Simulation summary

With optB86b-vdW, we obtain for a 2D sheet of SnSSe (two monolayers in the same orientation, sulfur above sulfur) a binding energy per unit area between the two layers of 0.330 J/m2.

With PBE+D3(BJ), we obtain for a 2D sheet of ordered GaSe₀.₅S₀.₅ (two monolayers in the same orientation, selenium above gallium) a binding energy per unit area between the two layers of 0.284 J/m2.

With MACE-MPA-0+D3(BJ) (machine-learned potential), we obtain for a 2D sheet of WSSe (bilayer, 180° twist, S on top of W) a binding energy per unit area between the two layers of 0.516 J/m2.

Calculations on a 2D sheet of ordered In₀.₅Ga₀.₅S (2L, θ = 0°, S-over-hollow registry) with MACE-MPA-0+D3(BJ) (machine-learned potential) yield a binding energy per unit area between the two layers of 0.318 J/m2.

With r²SCAN+D3(BJ)-ATM, we obtain for a 2D sheet of Y₂Te₂Se (two monolayers in the same orientation, tellurium above tellurium) a binding energy per unit area between the two layers of 0.151 J/m2.

With PBE+D3(BJ), we obtain for a sheet of ZrSSe (two layers, turned 180°, S over S) a binding energy per unit area between the two layers of 0.372 J/m2.

With revPBE+D3, we obtain for a 2D sheet of tin(IV) sulfide (two monolayers in the same orientation, sulfur above tin) a binding energy per unit area between the two layers of 0.317 J/m2.

Calculations on a sheet of Bi2Se2Te (two layers, parallel, Se over Te) with PBE+D3(BJ) yield a binding energy per unit area between the two layers of 0.416 J/m2.

With PBE+D3(BJ), we obtain for a sheet of TiSe2 (two layers, parallel, Se over Ti) a binding energy per unit area between the two layers of 0.488 J/m2.

Calculations on a 2D sheet of cadmium(II) fluoride (two monolayers in the same orientation, fluorine above cadmium) with PBE+D3(BJ) yield a binding energy per unit area between the two layers of 0.436 J/m2.

Calculations on a 2D sheet of BiSbSeTe₂ (two monolayers in the same orientation, tellurium above selenium) with PBE+D3(BJ) yield a binding energy per unit area between the two layers of 0.437 J/m2.

With PBEsol+D3(BJ), we obtain for a 2D sheet of gallium(II) selenide (bilayer, 180° twist, Se on top of Ga) a binding energy per unit area between the two layers of 0.459 J/m2.

With PBE+D3, we obtain for a 2D sheet of BiSbTe₃ (180°-twisted bilayer with Te directly above non-interfacial Te) a binding energy per unit area between the two layers of 0.331 J/m2.

With PBE+D3(BJ), we obtain for a 2D sheet of ordered InSe₀.₅S₀.₅ (two monolayers in the same orientation, selenium above sulfur) a binding energy per unit area between the two layers of 0.184 J/m2.

With PBE+D3(BJ), we obtain for a 2D sheet of MoSeTe (two monolayers in the same orientation, tellurium above molybdenum) a binding energy per unit area between the two layers of 0.548 J/m2.

With PET-OMat-S+D3(BJ) (machine-learned potential), we obtain for a sheet of WS2 (two layers, turned 180°, S over W) a binding energy per unit area between the two layers of 0.512 J/m2.

Calculations on a 2D sheet of BiSbSe₃ (180°-twisted bilayer with Se directly above non-interfacial Se) with PET-OMat-S+D3(BJ) (machine-learned potential) yield a binding energy per unit area between the two layers of 0.359 J/m2.

With PBE+D3(BJ), we obtain for a 2D sheet of InGaSTe (two monolayers stacked with a 180° twist, sulfur over hollow sites) a binding energy per unit area between the two layers of 0.303 J/m2.

With PBE+D3(BJ), we obtain for a sheet of InGaSe2 (two layers, turned 180°, Se over Ga) a binding energy per unit area between the two layers of 0.298 J/m2.

Calculations on a 2D sheet of NiClBr (bilayer, 180° twist, Cl on top of Ni) with MACE-MPA-0+D3(BJ) (machine-learned potential) yield a binding energy per unit area between the two layers of 0.213 J/m2.

With LDA, we obtain for a 2D sheet of molybdenum(IV) telluride (bilayer, 180° twist, Te on top of Mo) a binding energy per unit area between the two layers of 0.249 J/m2.

With PBE+D3(BJ), we obtain for a 2D sheet of Bi₂Te₂Se (two monolayers in the same orientation, tellurium above bismuth) a binding energy per unit area between the two layers of 0.374 J/m2.

Calculations on a 2D sheet of bismuth trisulfide (two monolayers in the same orientation, sulfur above bismuth) with PBE+D3(BJ) yield a binding energy per unit area between the two layers of 0.311 J/m2.

With PBE+D3(BJ), we obtain for a 2D sheet of indium(II) sulfide (bilayer, 180° twist, S on top of In) a binding energy per unit area between the two layers of 0.285 J/m2.